Calculated properties

Compound & Case & Method & Remark & Conduction band minimum below the vacuum level [eV] \\
\hline
CdF$_{2}$ (cadmium fluoride) & sheet & DFT-PBE & - & 4.94 \\
HfPtS$_{2}$Se$_{2}$ & sheet & PBE0@PBE & doubtful & 4.69 \\
AsBiSe$_{2}$Te & sheet, on the lattice of BiSbSe2Te & DFT-PBE & - & 5.18 \\
HfS$_{5}$SeSn$_{2}$ & sheet, -1.5% biaxial strain in its plane & DFT-PBEsol & doubtful & 5.54 \\